Simulation summary

YScZnIn (F$\bar{4}$3m)
functional: DFT-r2SCAN
mass density: 5.764 g/cm^3
mean NN distance: 3.086 Å
lattice constant a: 7.126 Å
mean Zn-site bond distance (CN = 8): 3.086 Å